Calculated properties

compound	case	functional	remark	result
a-InZnO (In:Zn = 2:1)	O atom (bonded to 3 In and 1 Zn; to 4 In and 1 Zn without the defect; 3.09 Å from the defect) at interstitial H (charge -1; as H on metal; nearest metals In at 2.0 Å, In at 2.1 Å, In at 2.8 Å, In at 3.0 Å and Zn at 3.0 Å)	r2SCAN meta-GGA	such values missed their lab check; a learned potential made the glass; usually not the lowest form at this charge; includes a lasting rearrangement of the glass	¹⁷O quadrupolar coupling constant C_Q 1.13 MHz; η<sub>Q</sub> 0.38
dissociation of adsorbed SiI<sub>2</sub>CH<sub>3</sub> to adsorbed SiICH<sub>3</sub> and I on Sc/Si-terminated ScSi(010) (unit cell with c < a < b)	-	rev-vdW-DF2	not checked against measurements	ΔE<sub>r</sub> (each adsorbed species calculated separately) 0.81 eV